First-principles data

compound; space group; system; theory; remark; formation energy E_f [eV]
Ga3In2ScN6; Cm; neutral In antisite on the Ga site (site 1 of 3), relative to the pure elements, supercell of 36 atoms; PET-OMat-S (machine-learned potential); -; 1.1
ScTiCu4Al2; P4/mmm; neutral Sc-on-Cu antisite, 32-atom cell, from the pure elements; GGA-PBEsol; -; 1.9
AlTiLaGe2; I-4m2; neutral Ti antisite on the Al site, relative to the pure elements, supercell of 25 atoms; MACE-MPA-0 (machine-learned potential); -; -0.3
InGa6As6Sb; Cm; neutral As-on-Ga antisite (site 6 of 6), 42-atom cell, from the pure elements; PET-OMat-S (machine-learned potential); -; 1.6
SnLi2GeS4; Cm; neutral Sn self-interstitial, relative to the pure elements, supercell of 32 atoms; r²SCAN+SOC; doubtful: it includes the strain energy of another functional's geometry; 2.5
Sn3Sc4; I-43d; neutral Sc vacancy, Sn-rich environment, 28 atoms per supercell; MACE-MPA-0 (machine-learned potential); -; 1.0
Sc2Te3; P-1; neutral Te vacancy (site 1 of 6), Sc-rich environment, 40 atoms per supercell; MACE-MPA-0 (machine-learned potential); -; 0.2
Ba2CuGa7; P4mm; neutral Ba interstitial, 30-atom cell, from the pure elements; HSE06; doubtful: it includes the strain energy of another functional's geometry; 4.3